{"compound": "Ge", "system": "Bi_Ge–F_i complex, at the measured lattice, charge 0, atom: F with 4 Ge at 1.94 to 2.51 Å, part of the defect", "method": "r2SCAN meta-GGA", "ground-state Bader charge of F [e]": -0.82}
{"compound": "N_O with added H near the a-Al2O3/a-InGaZnO4 interface", "system": "in the amorphous InGaZnO4, 0.6 Å away from interface 2", "method": "HSE06 hybrid DFT", "remark": "one site in one model; a metastable level; the glass itself may hold the carrier; the passivant doesn't stay bonded at the defect; includes a wider rearrangement of the stack; an unsure charge correction; this method missed its lab check", "+6/+5 trap level above the valence band edge of amorphous InGaZnO4 [eV]": 1.98, "+4/+3 trap level above the valence band edge of amorphous InGaZnO4 [eV]": 2.26, "+3/+2 trap level above the valence band edge of amorphous InGaZnO4 [eV]": 0.90}
{"compound": "OH-terminated amorphous SiO2 (4.1 OH nm⁻²)", "system": "band of the Si-O stretch of OH bonded to Si (mixed with the motion of the slab's own bonds; the lower in wavenumber of 2 such; one mode per cell) at the reacting site before the step O-H* + O-MoOCl3* → (O)2MoOCl2* + HCl (earlier: MoOCl4 binds at O-H and loses Cl as HCl), simulation cell of 1.5 nm²", "method": "DFT (PBEsol)", "remark": "such values missed their lab check in r2SCAN+rVV10; one small patch, and a learned potential made the glass", "band position (harmonic approximation) [cm^-1]": 911}
{"compound": "B/Mo(100)", "system": "1.3 B/nm², most stable site", "method": "rev-vdW-DF2", "perpendicular height of boron measured from the outermost atoms of the clean surface [Å]": 0.73, "shortest B–Mo distance [Å]": 2.24, "QTAIM charge of B [e]": -0.83}
{"compound": "otherwise adsorbate-free GaAs(110) surface", "system": "reaction SiH3* → SiH2* + H* (decomposition of an adsorbed fragment; the group's H moves to a surface Ga atom that is two bonds from its site, and its Si atom bonds to a surface As atom that is three or more bonds from its site) at two bonded surface atoms (Ga-SiH3 and As-H), surface supercell of 1.35 nm²", "method": "transition-state theory on HSE06-D3(BJ)//r2SCAN+rVV10", "remark": "r2SCAN+rVV10 missed its lab check on barriers", "log10 of the rate constant in s⁻¹ at 400 °C": 4.2, "log10 of the rate constant in s⁻¹ at 550 °C": 5.6, "log10 of the rate constant in s⁻¹ at 700 °C": 6.5}
{"compound": "cubic potassium tantalum oxide KTaO3", "space_group": "Pm-3m", "system": "cubic perovskite phase, pure shear stress on the (001) plane in the [110] direction", "method": "r2SCAN meta-GGA", "remark": "past the first instability in r2SCAN", "relative change in shear-plane spacing at 49% shear strain [%]": 12.0}
{"compound": "amorphous Ga-Zn oxide (Ga:Zn = 5:1)", "system": "Ga atom (bonded to 4 O; 3.81 Å from the defect) at an O vacancy holding two H (charge 0; as two H on metals; the missing O was bonded to 3 Ga; nearest metals Ga at 1.7 Å, Ga at 1.9 Å, Ga at 2.0 Å, Ga at 3.2 Å and Zn at 3.2 Å)", "method": "r2SCAN meta-GGA", "remark": "such values missed their lab check; a learned potential made the glass; includes a lasting rearrangement of the glass", "gallium-71 quadrupolar coupling C_Q [MHz]": 16.2, "EFG asymmetry parameter η": 0.73}
{"compound": "an antiparallel bilayer of CdI2-type ZnCl2 sliding from AbC AcB to AbC BaC stacking", "system": "sites lettered from the bottom, anions in capitals", "method": "optB86b-vdW", "remark": "not checked against measurements", "shear domain wall energy (Frenkel-Kontorova model) [eV/nm]": 0.385, "FK-model line energy of a tensile stacking boundary [eV/nm]": 0.687, "domain wall width w_tensile (FK model) [nm]": 5.61}
{"compound": "a-InGaZnO (In:Ga:Zn = 3:2:1)", "system": "O atom (bonded to 1 In, 1 Ga and 2 Zn at 1.96 to 2.32 Å), undefected host, quenched structure no. 3", "method": "r2SCAN with semicore states", "remark": "such values missed their lab check; a learned potential made the glass", "¹⁷O quadrupolar coupling constant C_Q [MHz]": -1.49}
{"compound": "InSb:Ge (F-43m, N_Ge = 4.5×10²⁰ cm⁻³, 3.12% of In sites)", "system": "without spin-orbit coupling, r2SCAN+rVV10 cell size and shape kept as before doping, periodically spaced neutral dopants", "method": "HSE06 on r2SCAN geometries", "remark": "this method missed its lab check; the sampled k-points may miss some valleys", "increase in the absorption threshold energy on adding the same number of electrons to the undoped host in jellium [eV]": 1.028, "optical mass m_opt with the donors replaced by host atoms and jellium at the same free-electron count [m₀]": 0.176, "unscreened plasma frequency of the undoped host with the same number of electrons in a jellium background [eV]": 1.88}
{"compound": "rearranged form of fluorinated α-Al2O3(1-102), with terminal F and bridging F, after replacing 4.9 O per nm² by 2 F each", "system": "removal of one surface atom as AlF3(g), cell area 1.22 nm²", "method": "HSE06//r2SCAN+rVV10", "remark": "not checked against measurements; a rebuilt layer, which a real surface needn't reach; an upper bound", "energy of removal at the most favourable site found, using surface ligands where any are needed [eV]": 2.87}
{"compound": "the reaction 3 Al(CH3CH(CH2)CH3)3(g) + Ni(CH2CHCH2)Cp(g) → NiAl(s) + Al(CH3CH(CH2)CH3)2Cp(g) + Al(CH3CH(CH2)CH3)2(CH2CHCH2)(g) + 5 CH3C(CH2)CH3(g) + 5/2 H2(g)", "method": "ωB97M-V with measured sublimation enthalpies and rev-vdW-DF2's formation energy of the solid", "remark": "this method missed its lab check", "reaction enthalpy at 298 K [eV]": 0.62}